First-principles data

HgAl2Po4 [I-4], +2% biaxial strain in the (001) plane by GAM => energy relative to the unstrained structure 2.205 meV per atom, mean in-plane stress σ∥ (positive = tensile) 0.461 GPa
Sc4Ni [I4/m] by r²SCAN => calculated band gap Eg 0.00 eV
BaBiSe2F [P4/nmm], +1.5% uniaxial strain along [110], other dimensions held by HSE => calculated band gap Eg 1.11 eV
RuCoSi4 [R-3m], at 20 GPa by GGA-PBEsol => density of states within about 0.4 eV of the Fermi energy 0.351 states/eV per atom